{"formula": "zinc blende gallium arsenide", "case": "defect pair of a Se dopant on an As site and a Si dopant on an As site", "xc": "HSE06 hybrid DFT", "remark": "shallow levels aren't counted", "only thermodynamically stable charge state [e]": 0}